* La3ThPO5 in P3m1: DFT-PBE density ρ 6.95 g cm⁻³, decomposition energy (negative if stable) 64 meV atom⁻¹, energy of cohesion 6.94 eV/atom
* Rb2SnOF4 in P4/mmm: r2SCAN+rVV10 density ρ 4.15 g cm⁻³, energy of cohesion 4.23 eV/atom
* TlPb2O2Br3 in C2/m: optB86b-vdW density ρ 7.37 g cm⁻³, decomposition energy (negative if stable) 11 meV atom⁻¹
* ilmenite-type TiSnO3 in R-3, no. 148: vdW-DF-cx density ρ 4.69 g cm⁻³, decomposition energy (negative if stable) 10 meV atom⁻¹
* B1 ScS: DFT-r2SCAN density ρ 3.62 g cm⁻³, energy of cohesion 5.60 eV/atom, total DOS at the Fermi energy 0.512 per eV per atom [observed: density 3.59 g/cm³ (pycnometry)]
* Hg2CdCl6 in P-31m, no. 162: r2SCAN+rVV10 density ρ 5.33 g cm⁻³, decomposition energy (negative if stable) 20 meV atom⁻¹, energy of cohesion 2.21 eV/atom
* spinel ZnAl2Se4: r2SCAN+rVV10 density ρ 4.92 g cm⁻³, decomposition energy (negative if stable) 25 meV atom⁻¹, energy of cohesion 3.81 eV/atom [observed: density 4.84 g/cm³ (spinel, metastable high-pressure phase, X-ray density)]
* Li2BaCaH6 in P4/mmm, no. 123: DFT-r2SCAN density ρ 2.94 g cm⁻³, energy of cohesion 2.69 eV/atom
* EuPd2PtP in P4/nmm, no. 129: DFT-r2SCAN density ρ 10.80 g cm⁻³, decomposition energy (negative if stable) -15 meV atom⁻¹, energy of cohesion 4.84 eV/atom, total DOS at the Fermi energy 0.91 per eV per atom
* Sr3BiN in Pm-3m: r2SCAN+rVV10 density ρ 5.74 g cm⁻³, decomposition energy (negative if stable) -173 meV atom⁻¹, energy of cohesion 3.75 eV/atom
* CaBe2Ge2-type YIr2Si2: DFT-r2SCAN density ρ 10.61 g cm⁻³, energy of cohesion 6.68 eV/atom, total DOS at the Fermi energy 0.421 per eV per atom
* Ag3BO3 in R32, no. 155: r2SCAN+rVV10 density ρ 6.97 g cm⁻³, decomposition energy (negative if stable) 62 meV atom⁻¹, energy of cohesion 4.46 eV/atom, total DOS at the Fermi energy 0.17 per eV per atom